Simulation summary

1. PtTa (Cmcm): BEEF-vdW theoretical energy band gap 0.00 eV [experiment: PtTa (phase not stated): band gap = 0 eV (a metal, no gap)]
2. CdBe3S2Se2 (R3m), in the unit cell of Be3ZnS2Se2: WC theoretical energy band gap 1.05 eV
3. Mo2SSeTe2 (R3m), -2.4% biaxial strain in the (0001) plane: revPBE0 theoretical energy band gap 1.80 eV
4. beta-YPS, (001)-plane biaxial strain: +1%: MGGAC theoretical energy band gap 5.61 eV
5. Cd2SnSiAs4 (I-42m): BEEF-vdW theoretical energy band gap 0.00 eV
6. monoclinic gallium sesquioxide, uniaxial [010] strain of -1%: hybrid DFT (HSE06) theoretical energy band gap 4.23 eV [experiment: unstrained Ga2O3 (β, C2/m): band gap = 4.6 eV]
7. Mg5SSe4 (I4/mmm), -0.75% biaxial strain in the (001) plane: DFT-LDA theoretical energy band gap 1.78 eV
8. CdNbI4 (C2/m): LAK theoretical energy band gap 0.00 eV
9. BeRb2O2 (I4/mmm): BEEF-vdW theoretical energy band gap 2.70 eV
10. RuInKH6 (P312): hybrid DFT (HSE06) theoretical energy band gap 3.32 eV
11. SnInAu (P42/mmc): DFT-LDA theoretical energy band gap 0.00 eV
12. Zr2ZnN (Cmcm): hybrid DFT (HSE06) theoretical energy band gap 0.00 eV
13. MoCs2Br6 (Fm-3m): DFT-LDA theoretical energy band gap 0.00 eV
14. AgNaF6 (R-3), uniaxial [1-100] strain of +2%: GW (G₀W₀@HSE06) theoretical energy band gap 6.05 eV
15. ZnIrLa (P-6m2), uniaxial [1-100] strain of +2.4%: hybrid DFT (HSE06) theoretical energy band gap 0.00 eV
16. AlAuS2 (C2/c): rMS-RPBEl theoretical energy band gap 0.93 eV
17. LuFCl2 (C2/c): SCAN0 theoretical energy band gap 7.53 eV
18. Ti3AlC (Pm-3m), -1.2% biaxial strain in the (001) plane: TPSS theoretical energy band gap 0.00 eV
19. V2ZrS2Se4 (C2): hybrid DFT (HSE06) theoretical energy band gap 0.00 eV
20. rhombohedral germanium(II) telluride, P = 1 GPa: PBE0 theoretical energy band gap 1.31 eV [experiment: GeTe (R3m) at ambient pressure: optical gap = 0.5 eV]
21. Zn2HgCdS4 (I-4), in the unit cell of CdHgZn2Se4: r2SCAN0 theoretical energy band gap 2.50 eV
22. GaAlAg2S4 (I-4): DFT (PBEsol) theoretical energy band gap 1.37 eV
23. AgAuCaBa (Amm2): hybrid DFT (HSE06) theoretical energy band gap 0.00 eV
24. CsAs (Cmcm): hybrid DFT (HSE06) theoretical energy band gap 0.00 eV
25. ordered Hf0.5Zr0.5O2 (P21/m): hybrid DFT (HSE06) theoretical energy band gap 6.11 eV
26. NiTaSi (F-43m), +2% (001) biaxial strain, out-of-plane dimension fixed: DFT (r2SCAN) theoretical energy band gap 0.00 eV
27. ScInAlN3 (P3m1), -1% biaxial strain in the (0001) plane: QSGW theoretical energy band gap 3.34 eV
28. K3NaMo2O8 (P-3m1): GW (G₀W₀@r2SCAN) theoretical energy band gap 7.22 eV
29. La2MgO4 (Cmce): DD-PBE0 theoretical energy band gap 5.38 eV
30. Sr2PtSe (R-3m), on the lattice of Ba2PtSe: GW (G₀W₀@r2SCAN) theoretical energy band gap 1.91 eV
31. Al3Ni2Rh (P-3m1): HSE03 theoretical energy band gap 0.00 eV
32. lutetium orthoaluminate (P21/m): r2SCANh theoretical energy band gap 5.57 eV